Computed values

Ag6GeO4(SO4) [I4_1/amd, No. 141]; DFT (r2SCAN); free-carrier plasma frequency 0.24 eV; Fermi velocity v_F (rms) 1.38 ×10⁵ m/s; ħω_p,min 0.24 eV; ħω_p (max) 0.25 eV
Ac2PaNpN6 [P21/c]; DFT (r2SCAN); electric field gradient V_zz at Ac -19.9 ×10²¹ V/m²; η of the EFG at Ac 0.05